We ran HSE06@PBE on a (11-20)-oriented surface of Zn2SSe [R3m] (3.9 Å thick film) and found that its conduction band minimum below the vacuum level is 3.0 eV. When the (100) surface of MgAs2O6 [P42/mnm] (8.9 Å film) is calculated with GGA-PBEsol, the conduction band minimum below the vacuum level is 6.5 eV. When a 2D slab of NaGeI3 [P21/m] (layer number N = 1) is calculated with DFT-LDA, the conduction band minimum below the vacuum level is 3.5 eV. When a Cr substitutional on W in a sheet of MoWSe4 (dopant: Cr, 12.5%) is calculated with GGA-PBE (remark: doubtful), the conduction band minimum below the vacuum level is 3.8 eV. When a (001)-oriented surface of MgZnO2 [I41/amd] (4.3 Å thick film) is calculated with HSE06@PBE, the conduction band minimum below the vacuum level is 3.2 eV. When a (11-20)-oriented surface of BiSb [R3m] (8.9 Å thick film) is calculated with HSE, the conduction band minimum below the vacuum level is 4.2 eV. When a (110)-oriented film of ZnS (roughly 10 Å in thickness, outermost S sites occupied by Se) is calculated with DFT-LDA, the conduction band minimum below the vacuum level is 3.9 eV. We ran DFT-LDA on a (110)-oriented surface of B3 AlP (3.9 Å thick film) and found that its conduction band minimum below the vacuum level is 4.0 eV. When a (010)-oriented surface of Ga4AsSb3 [Cm] (4.3 Å thick film) is calculated with HSE06+D3(BJ), the conduction band minimum below the vacuum level is 3.6 eV. We ran GGA-PBEsol on a (110)-oriented surface of ZrTiO4 [C2/m] (7.3 Å thick film) and found that its conduction band minimum below the vacuum level is 4.0 eV. We ran rev-vdW-DF2 on a (11-20)-oriented surface of Ga3AlN4 [P3m1] (6.3 Å thick film) and found that its conduction band minimum below the vacuum level is 4.1 eV. We ran HSE06@PBE on a (11-20)-oriented surface of Ca2NCl [R-3m] (10.9 Å thick film) and found that its conduction band minimum below the vacuum level is 1.4 eV. When the (11-20) surface of CaCN2 [R-3m] (7.4 Å film) is calculated with r²SCAN, the conduction band minimum below the vacuum level is 1.3 eV. When a (010)-oriented surface of Cd3SSeTe [Cm] (8.8 Å thick film) is calculated with DFT-LDA, the conduction band minimum below the vacuum level is 4.6 eV. When a (010)-oriented surface of Ga3PAs2 [Imm2] (17.8 Å thick film) is calculated with HSE06@PBE, the conduction band minimum below the vacuum level is 3.8 eV. When a (110)-oriented surface of 3C-SiC [F-43m] (slab thickness 12.4 Å, H-passivated) is calculated with r²SCAN, the conduction band minimum below the vacuum level is 3.1 eV.